Simulation summary

Crystal; Symmetry; Method; Result
NaY(TeO3)2; P21/c; HSE06 hybrid DFT; calculated minimum direct band gap 4.78 eV
LaSi2P6; Cmc21; r2SCAN+rVV10; net magnetic moment μ 0.00 Bohr magnetons per atom